Calculated properties

NaCdSb (space group Pnma), temperature: 600, doping: 20
functional: DFT (r2SCAN)
electron conductivity effective mass m*$_{c}$ (n = 10²⁰ cm⁻³, T = 600 K): 0.22 m_0
n-type N$_{v}$*K* at 600 K and a carrier density of 10²⁰ cm⁻³: 3.0
best-axis power factor S²σ at optimal electron doping at 600 K for a relaxation time of 10 fs: 27.3 μW/(cm K²)
conductivity effective mass at a hole concentration of 10²⁰ cm⁻³ and 600 K: 0.63 m_0
Fermi surface complexity factor at 600 K for a hole concentration of 10²⁰ cm⁻³: 1.4
best-axis power factor S²σ at optimal hole doping at 600 K for a relaxation time of 10 fs: 14.4 μW/(cm K²)

rhombohedral CdUO$_{4}$, temperature: 600, doping: 20
functional: DFT (r2SCAN)
electron conductivity effective mass m*$_{c}$ (n = 10²⁰ cm⁻³, T = 600 K): 8.70 m_0
n-type N$_{v}$*K* at 600 K and a carrier density of 10²⁰ cm⁻³: 1.0
best-axis power factor S²σ at optimal electron doping at 600 K for a relaxation time of 10 fs: 32.5 μW/(cm K²)
conductivity effective mass at a hole concentration of 10²⁰ cm⁻³ and 600 K: 1.99 m_0
Fermi surface complexity factor at 600 K for a hole concentration of 10²⁰ cm⁻³: 3.9
best-axis power factor S²σ at optimal hole doping at 600 K for a relaxation time of 10 fs: 54.6 μW/(cm K²)

UOBr$_{4}$ (space group No. 87), temperature: 600, doping: 20
functional: DFT (r2SCAN)
electron conductivity effective mass m*$_{c}$ (n = 10²⁰ cm⁻³, T = 600 K): 15.55 m_0
n-type N$_{v}$*K* at 600 K and a carrier density of 10²⁰ cm⁻³: 0.2
best-axis power factor S²σ at optimal electron doping at 600 K for a relaxation time of 10 fs: 18.4 μW/(cm K²)
conductivity effective mass at a hole concentration of 10²⁰ cm⁻³ and 600 K: 7.09 m_0
Fermi surface complexity factor at 600 K for a hole concentration of 10²⁰ cm⁻³: 0.5
best-axis power factor S²σ at optimal hole doping at 600 K for a relaxation time of 10 fs: 16.9 μW/(cm K²)

Li3AlP2 (space group P-4m2), temperature: 600, doping: 20
functional: DFT (r2SCAN)
electron conductivity effective mass m*$_{c}$ (n = 10²⁰ cm⁻³, T = 600 K): 0.43 m_0
n-type N$_{v}$*K* at 600 K and a carrier density of 10²⁰ cm⁻³: 3.1
best-axis power factor S²σ at optimal electron doping at 600 K for a relaxation time of 10 fs: 24.8 μW/(cm K²)
conductivity effective mass at a hole concentration of 10²⁰ cm⁻³ and 600 K: 0.72 m_0
Fermi surface complexity factor at 600 K for a hole concentration of 10²⁰ cm⁻³: 3.6
best-axis power factor S²σ at optimal hole doping at 600 K for a relaxation time of 10 fs: 42.7 μW/(cm K²)